HSE06 on r2SCAN geometries predicts that an O atom (bonded to 2 In, 1 Ga and 1 Zn; 2.72 Å from the defect) at interstitial H (charge +1; as a hydroxyl; nearest metals Zn at 2.5 Å, In at 2.6 Å, In at 2.7 Å, In at 2.9 Å and In at 3.2 Å) in non-crystalline In–Ga–Zn oxide with [In]:[Ga]:[Zn] = 2:1:1 (remark: such values missed their lab check; a learned potential made the glass) has a quadrupole coupling C_Q of ¹⁷O of -2.47 MHz.
r2SCAN+rVV10 gives c-CeO2(111) (fluorite, Fm-3m, free-standing slab, 5 cation layers) (1 O per face in a 51 Å² surface unit cell, each replaced with 2 F) (remark: not checked against measurements; the k-mesh can miss a band edge) an ionisation energy (mean of both faces) of 7.71 eV, an electron affinity (mean of both faces) of 5.62 eV and a calculated band gap (counting any surface states) of 2.1 eV.
transition-state theory on r2SCAN+rVV10 gives a single Cu adatom on a single pseudomorphic layer of Pd on Ru(0001) (remark: not checked against measurements; the added element's arrangement is assumed) a rate per path of hopping in the easiest direction (25 °C) of 4.3e+10 s⁻¹ and a rate per path of hopping in the easiest direction (100 °C) of 9.2e+10 s⁻¹.
harmonic transition-state theory on RPBE//rev-vdW-DF2 gives splitting of chemisorbed NH3 into adsorbed NH2 and a hydrogen adatom on Al-terminated Al3Ti(110) a log10 of the forward rate constant in s⁻¹ (200 °C) of 0.2, a log10 of the forward rate constant in s⁻¹ (300 °C) of 2.3, a log10 of the forward rate constant in s⁻¹ (400 °C) of 3.7, a log10 of the backward rate constant in s⁻¹ (300 °C, per site at unit coverages) of 1.3 and a log10 of the reaction probability per collision from the gas (300 °C) of -8.8.
PBE0-D3(BJ) gives the gas-phase reaction Si2Cl6 + NH3 → Si(SiCl3)Cl2(NH2) + HCl (remark: not checked against measurements; the barrier from the reactants' complex may be much higher) an activation enthalpy at 298 K (one step, from separated reactants) of 31.6 kJ/mol and an activation entropy at 298 K and 1 bar (one step, from separated reactants) of -147 J/(mol K).
a collision-limit estimate on ωB97M(2)//PBE0-D3(BJ) gives the gas-phase reaction Se(NMe2) → Se + NMe2 (remark: not checked against measurements) a log10 of an upper bound on the high-pressure rate constant in s⁻¹ (200 °C) of -11.0, a log10 of an upper bound on the high-pressure rate constant in s⁻¹ (300 °C) of -6.2 and a log10 of an upper bound on the high-pressure rate constant in s⁻¹ (400 °C) of -2.8.
HISS predicts that V_O with added Cl near the a-SiO2/a-InGaZnO4 interface (model 2) (at a depth of 1.7 Å in amorphous SiO2 from interface 1) (remark: one site in one model; not checked against measurements) has a binding energy (positive if bound) relative to a free Cl atom (charge 0 before and after) of 3.04 eV.
r²SCAN gives C on Si's site next to O on N's site in β-Si3N4 (space group P63/m) (charge 0, Cs symmetry) a mean distance from C to 3 N neighbours (for the defect's C) of 1.463 Å, a mean distance from O to 2 Si neighbours (for the defect's O) of 1.639 Å and a net spin moment of 1 μB.
HISS predicts that a defect pair of the oxygen vacancy and a sulfur-on-oxygen substitution in quartz (SiO2) (space group P3221) (N↑ − N↓ equivalent to 1 μB at q = -1 and 0 μB at q = -2, higher-lying local minimum at q = -2) (remark: the same atoms are lower as another defect; such values missed their lab check) has a vertical photoionization energy (electron release from charge -2) of 2.42 eV and a vertical emission energy if radiative (hole capture at charge -2) of 6.55 eV.
rev-vdW-DF2 predicts that the cyclic adsorbate cyclo[C(CH2CH3)(O)CHCHCHCHCH] on a Mo(110) slab (remark: this method missed its lab check) has a formation energy (against CH4(g), H2O(g) and H2(g)) of 4.84 eV.
PBEsol (partly with r2SCAN force constants) + T-matrix and Boltzmann transport predicts that a cadmium-on-magnesium substitution in periclase (MgO) (neutral charge state, defect density 1×10²⁰ cm⁻³) (remark: the same calculation in r2SCAN missed its lab check) has a mean phonon-defect scattering rate from the force-constant change alone (2 THz) of 0.099 ns⁻¹, a mean phonon-defect scattering rate from the force-constant change alone (3 THz) of 0.54 ns⁻¹, a mean phonon-defect scattering rate from the force-constant change alone (4 THz) of 1.8 ns⁻¹, a mean phonon-defect scattering rate from the force-constant change alone (6 THz) of 11 ns⁻¹, a mean phonon-defect scattering rate from the force-constant change alone (8 THz) of 48 ns⁻¹ and a mean phonon-defect scattering rate from the force-constant change alone (12 THz) of 120 ns⁻¹.
transition-state theory on optB88-vdW//r2SCAN+rVV10 (no better than guessing on published processes) gives the initial uptake of tetrakis(dimethylamido)hafnium after the inhibitor trichloro(propyl)silane (100 Pa; a layer with a one-molecule gap in each cell wherever it stays) on bare W(110) versus amorphous Si3N4 with 4.3 NH2 and 4.3 NH per nm² (precursor at 10 Pa) (remark: r2SCAN+rVV10 missed its lab check on sticking probabilities; first steps on ideal surfaces, not a film's selectivity; one patch of a glass that a learned potential made; the slab has a lower form; this approach missed its lab check on selectivity; uptake on Si3N4 may be too low; uptake on W(110) is rough) a log10 of the uptake rate on W(110) over that on Si3N4 (150 °C) of 16.0 and a log10 of the uptake rate on W(110) over that on Si3N4 (250 °C) of 15.0.
HSE06+rVV10 on r2SCAN+rVV10 geometries gives single Al atom on freestanding pristine monolayer 1T-ZrS2 (adatom at its adsorption site, supercell with 48 sheet atoms) a highest filled level relative to the vacuum (on the atom's side) of -5.15 eV and a lowest empty level relative to the vacuum (on the atom's side) of -4.90 eV.
HSE06 ΔSCF on r2SCAN+rVV10 geometries gives a surface F atom (bonded to Ga; accepting an H bond from N; level with the surface's top heavy atom; one of 6 alike) of GaN(10-10), with one F on each top Ga and one H on each top N (remark: its lab check passed, but had no case like this) a core-level F 1s binding energy (from the vacuum level, calibrated to one measured line) of 690.47 eV.
RPBE on rescaled r2SCAN geometries (VASP) gives Ga on Sc's site at the coherent twin boundary on (111) in Al3Sc (space group Pm-3m) (a mirror twin, relative to its site in the bulk) (remark: not checked against measurements) a site energy (0.0 Å from the fault's middle, beside 12 Al) of -0.092 eV and a site energy (2.3 Å from the fault's middle, beside 12 Al) of -0.159 eV.
scalar-relativistic r2SCAN predicts that an isolated pair of neutral Zn and Xe atoms (lowest electronic state found) has a highest occupied orbital energy (0.3 Å apart) of -3.37 eV, a highest occupied orbital energy (0.35 Å apart) of -4.83 eV, a highest occupied orbital energy (0.4 Å apart) of -1.97 eV, a highest occupied orbital energy (0.45 Å apart) of -3.01 eV, a highest occupied orbital energy (0.5 Å apart) of -3.08 eV and a highest occupied orbital energy (0.6 Å apart) of -2.62 eV.
PBEsol ΔSCF on r2SCAN+rVV10 geometries predicts that a surface Si atom (bonded to 4 Ni and Si, and to Ni of the adsorbate; level with the adsorbate-free surface's top heavy atom) beside reacted Ni(CO)4 (split into C3NiO3 (on Ni and Si) and CO (on Ni)) on clean NiSi(010) (Pnma setting, b the shortest axis) (adsorption density 0.89 nm⁻²) (remark: its lab check passed, but had no case like this; the thin slab distorts; the surface is metastable, as it has a lower form; other products may be lower) has a core-level Si 2p3/2 binding energy (from the Fermi level, calibrated to one measured line) of 99.68 eV and a core-level Si 2p3/2 binding-energy shift (relative to the substrate's own line) of -0.08 eV.
RPBE//rev-vdW-DF2 gives the reaction CH2OH* → CHOH* + H* on Co/Si-terminated CoSi(100) an activation barrier from the adsorbed reactant of 0.50 eV.
r2SCAN on r2SCAN+rVV10 geometries gives 2H-stacked MoSe2 (P63/mmc) in which rhenium substitutes for 2% of the molybdenum atoms (impurity density 3.2×10²⁰ cm⁻³) (layered bulk, neutral dopants in a periodic supercell, undoped r2SCAN+rVV10 lattice parameters, without SOC) (remark: not checked against measurements) a shift of the valence band edge on doping (aligned at the host's cores) of -0.018 eV, a spectral weight kept by the valence band edge of 99 %, a share of the valence band edge on Re of 1.0 %, a shift of the conduction band edge on doping (aligned at the host's cores) of -0.031 eV, a spectral weight kept by the conduction band edge of 95 % and a share of the conduction band edge on Re of 6.6 %.
rev-vdW-DF2 gives the Si-terminated MoSi2(10-11) slab (hexagonal bulk structure) with NH2 adsorbed a net Bader charge on the adsorbate of -0.68 e, a work function change on adsorption (one adsorbate per 1.07 nm²) of -0.50 eV and a highest harmonic wavenumber of the adsorbate of 3429 cm-1.
scalar-relativistic r2SCAN predicts that an isolated Sb⁰–Ba⁰ atom pair (most stable electronic state found, E = 0 for the dissociated atoms) (remark: not checked against measurements) has an interaction energy (0.8 Å apart) of 785.2 eV, an interaction energy (0.9 Å apart) of 502.9 eV, an interaction energy (1 Å apart) of 326.3 eV, an interaction energy (1.1 Å apart) of 218.1 eV, an interaction energy (1.2 Å apart) of 149.7 eV and an interaction energy (1.3 Å apart) of 104.7 eV.
r²SCAN predicts that vacancy-mediated silver diffusion in tetragonal Mo2N (space group I41/amd) (Mo sublattice, paired with V_Mo, rich limits at the elemental references or the onset of spontaneous vacancy formation, other compounds not considered) (remark: this method missed its lab check; the host's order may not be its lowest; the perfect host can distort, which makes this less sure; may not be converged with the cell's size; diffusion in real samples may be far faster) has an activation energy of diffusion with equilibrium vacancies (Mo-rich) of 3.16 eV and an activation energy of diffusion with equilibrium vacancies (N-rich) of 3.14 eV.
HSE06 on r2SCAN geometries gives an O atom (bonded to 2 In, 1 Ga and 1 Zn; 3.02 Å from the defect) at an O vacancy (charge 0; the missing O was bonded to 2 In and 1 Ga; nearest metals Ga at 1.1 Å, In at 2.0 Å, In at 3.0 Å, Zn at 3.2 Å and In at 3.6 Å) in a-InGaZnO4 model prepared by cooling at 270 K/ps (remark: such values missed their lab check; a learned potential made the glass; includes a lasting rearrangement of the glass) a quadrupole coupling C_Q of ¹⁷O of 2.88 MHz.
ωB97X-D3(BJ) gives gaseous BMe2(AsH3)⁻ (singlet, rearranged, anion of: (arsine)dimethylboron) a zero-point energy of 2.759 eV.
LDA on r2SCAN+rVV10 geometries gives La in place of Hf paired with a vacancy of O at the 180° domain wall on (010) in polar orthorhombic (Pca21) HfO2 (with the tetragonal pattern reversed and the polar layers in register, which is locally Pbca, charge +1, defect at (0, 0, 0) and (0.25, -0.25, -0.25) of the non-polar parent's cell, 3-fold O site, one defect per 53 Å² of wall, wall moving with oxygen crossing the cation plane) (remark: not checked against measurements; the defect partly reverses its neighbours; the defect changes its form as the wall passes; a layer can be half reversed, so the wall's places are only nominal; the defect's form is only metastable; a lower path may be missing; a lower form on the path isn't counted; a well on the path isn't counted; uncorrected for its images' field, which can attract the wall) a barrier for the wall to step through the defect (easier direction) of 0.966 eV and a barrier for the wall to step through the defect (harder direction) of 1.305 eV.
RPBE ΔSCF on r2SCAN+rVV10 geometries gives a surface Co atom (bonded to 9 Co, and to Si and Cl of the adsorbate; 0.1 Å above the adsorbate-free surface's top heavy atom) beside reacted SiHCl3 (split into Cl2Si (on Co), H (on Co) and Cl (on Co)) on bare Co(0001) slab (adsorption density 1.19 nm⁻²) (remark: its lab check passed, but had no case like this; its calibration, in a metal, may not carry over; other products may be lower; about the mean of a spin-split line) a core-level Co 2p3/2 binding energy (from the Fermi level, calibrated to one measured line) of 778.13 eV.
HSE06-D3//r2SCAN+rVV10 gives adsorbed NF3 on 4H-SiC(0001):H with every surface Si site bearing one H (1.02 intact molecules per nm²) (remark: not checked against measurements) an adsorption energy (negative if bound) of -0.11 eV.
r2SCAN+rVV10 gives a single Cu adatom at a close-packed step, with Ru in every second site of its edge, of Cu(100) (remark: this method missed its lab check on barriers; the added element's arrangement is assumed) a hopping barrier on the upper terrace of 0.617 eV, a hopping barrier along the step's foot of 0.312 eV, a barrier for descending the step by a hop, from its upper edge of 0.772 eV, a Ehrlich-Schwoebel barrier by a hop (descent saddle less terrace saddle) of 0.074 eV, a barrier for descending the step by exchange, from its upper edge of 0.339 eV and a Ehrlich-Schwoebel barrier by exchange (descent saddle less terrace saddle) of -0.358 eV.
PBEsol on HSE06 geometries predicts that the hafnium vacancy in tetragonal HfSiO4 (space group I41/amd) (-1 charge state, S = 1/2, symmetry close to C1) (remark: this charge is never the stable one) has a net spin on all the Hf atoms of -0.01 electrons, a net spin on all the O atoms of 1.02 electrons and a net spin on all the Si atoms of -0.01 electrons.
GGA-PBEsol predicts that perovskite BaTiO3:Zr (4 Zr_Ti per 8 f.u.) (monoclinic Cc, single special quasirandom structure at zero stress, pseudocubic axes a ≤ b ≤ c) (remark: not checked against measurements) has a lattice constant a of 4.090 Å, a lattice constant b of 4.095 Å, a lattice constant c of 4.095 Å, a volume per formula unit of 68.57 Å³, a mean bond angle at the anions that join octahedra of 174.9 degrees and a largest deviation of a cell angle from 90° of 0.1 degrees.
LAK on r2SCAN geometries gives a Zn atom (bonded to 4 O; 3.51 Å from the defect) at an O vacancy (charge +2; the missing O was bonded to 2 Ga and 2 Zn; nearest metals Ga at 2.1 Å, Zn at 2.4 Å, Zn at 2.8 Å, Ga at 3.0 Å and Zn at 3.4 Å) in amorphous Ga-Zn oxide (Ga:Zn = 1:2) (remark: such values missed their lab check; a learned potential made the glass; includes a lasting rearrangement of the glass) a quadrupole coupling C_Q of ⁶⁷Zn of 21.3 MHz.
r2SCAN+rVV10 predicts that NH3 adsorbed on fluorinated monoclinic ZrO2(001), with 7.5 bridging F per nm² (coverage 0.93 per nm², intact) has a deformation energy of the surface of 0.21 eV, a deformation energy of the adsorbate of 0.01 eV, an interaction energy of the deformed adsorbate and surface of -1.69 eV, a nonlocal dispersion term of the adsorption energy of -0.15 eV, a zero-point energy change on adsorption of 0.13 eV and a highest harmonic wavenumber of the adsorbate of 3568 cm-1.